Q: What does r2SCAN+rVV10 give for double perovskite In2MnNiO6?
A: The formation energy is -1.8 eV/atom.

Task: estimate the r2SCAN meta-GGA result for orthorhombic AuPt2Zn4 (Cmmm, no. 65).
Answer: formation energy -0.5 eV/atom

Q: What does r2SCAN meta-GGA give for orthorhombic CCaRu2Si (Cmcm, no. 63)?
A: The formation energy is -0.5 eV/atom.

Task: estimate the r2SCAN meta-GGA result for hexagonal Al3CaCu2 (P6/mmm, no. 191).
Answer: formation energy -0.4 eV/atom

Task: estimate the r2SCAN+rVV10 result for trigonal CHf2N4 (P-3m1, no. 164).
Answer: formation energy -1.4 eV/atom

Task: estimate the r2SCAN meta-GGA result for SiSe2 (I-42d).
Answer: formation energy -0.5 eV/atom
In experiments on SiSe2 (phase not stated), the formation enthalpy is -177.6 kJ/mol, or -0.6136 eV/atom (single crystal, 298.15 K, fluorine combustion calorimetry).

Q: What does HSE06+D3 give for orthorhombic AsCuSe2 (Pnma, no. 62)?
A: The formation energy is -0.1 eV/atom.
When AsCuSe2 (phase not stated) is measured, the formation enthalpy is -73.8 kJ/mol, or -0.191 eV/atom (298 K, EMF).

Task: estimate the r2SCAN+U result for monoclinic Fe3MnNb8O24 (P2, no. 3).
Answer: formation energy -2.8 eV/atom

Task: estimate the r2SCAN0 result for hexagonal AsBBa3O3 (P6_3/mmc, no. 194).
Answer: formation energy -2.6 eV/atom

Q: What does r2SCAN meta-GGA give for Mo (Im-3m)?
A: The formation energy is 0.0 eV/atom.

Q: What does r2SCAN meta-GGA give for hexagonal AlIrY (P-62m, no. 189)?
A: The formation energy is -1.0 eV/atom.

Task: estimate the r2SCAN+rVV10 result for monoclinic BaPt2Sb2 (C2/m, no. 12).
Answer: formation energy -0.9 eV/atom

Q: What does r2SCAN meta-GGA give for orthorhombic Ag2Au3Ba (Cmcm, no. 63)?
A: The formation energy is -0.4 eV/atom.

Q: What does r2SCAN meta-GGA give for orthorhombic BiF6La (Amm2, no. 38)?
A: The formation energy is -3.5 eV/atom.

Q: What does r2SCAN meta-GGA give for trigonal CNbV (P3m1, no. 156)?
A: The formation energy is -0.5 eV/atom.

Task: estimate the HSE06+D3 result for monoclinic In3S6Y (P2_1/m, no. 11).
Answer: formation energy -1.1 eV/atom

Q: What does r2SCAN meta-GGA give for tetragonal BaSn2Zn2 (P4/nmm, no. 129)?
A: The formation energy is -0.5 eV/atom.

Task: estimate the r2SCAN meta-GGA result for orthorhombic CdPd3Sr3 (Cmcm, no. 63).
Answer: formation energy -0.6 eV/atom

Task: estimate the r2SCAN meta-GGA result for tetragonal B2MnMo2 (P4/mbm, no. 127).
Answer: formation energy -0.5 eV/atom

Task: estimate the r2SCAN meta-GGA result for orthorhombic K2O6Si2Zn (C222_1, no. 20).
Answer: formation energy -2.6 eV/atom

Task: estimate the r2SCAN+rVV10 result for CdInAlS4 (I-4).
Answer: formation energy -1.0 eV/atom

Q: What does r2SCAN+rVV10 give for tetragonal CdCu2O4 (I4_1/a, no. 88)?
A: The formation energy is -0.9 eV/atom.

Q: What does HSE06 hybrid DFT give for tetragonal BeO4Zn3 (I-42m, no. 121)?
A: The formation energy is -1.8 eV/atom.

Task: estimate the r2SCAN meta-GGA result for orthorhombic GeNTi3 (Cmcm, no. 63).
Answer: formation energy -1.3 eV/atom

Q: What does r2SCAN meta-GGA give for rhombohedral C4Hf3Mo (R-3m, no. 166)?
A: The formation energy is -0.8 eV/atom.

Task: estimate the r2SCAN meta-GGA result for monoclinic lithium indium tungstate (C2/c, no. 15).
Answer: formation energy -2.3 eV/atom

Task: estimate the r2SCAN meta-GGA result for trigonal Ba6Pt2Zn (P-31m, no. 162).
Answer: formation energy -0.5 eV/atom

Q: What does r2SCAN meta-GGA give for hexagonal Ni3Zn4 (P6_3/m, no. 176)?
A: The formation energy is -0.2 eV/atom.

Task: estimate the r2SCAN meta-GGA result for Sc2RuCd (P4/mmm).
Answer: formation energy -0.5 eV/atom

Task: estimate the r2SCAN+rVV10 result for rhombohedral MoNb6Ru (R-3m, no. 166).
Answer: formation energy -0.2 eV/atom

Task: estimate the r2SCAN meta-GGA result for hcp magnesium (P6_3/mmc, no. 194).
Answer: formation energy 0.0 eV/atom

Q: What does r2SCAN meta-GGA give for hexagonal CRuV2 (P6_3/mmc, no. 194)?
A: The formation energy is -0.5 eV/atom.